Calculated properties

Compound; Space group; Theory; Remark; Enthalpy of mixing ΔH_mix from the Cm end members Al₂Ga₂STe₅ and Al₂Ga₂SeTe₅ [meV atom⁻¹]
Al4 Ga4 S1 Se1 Te10; P1; DFT-LDA; doubtful: it includes the strain energy of another functional's geometry; -0.103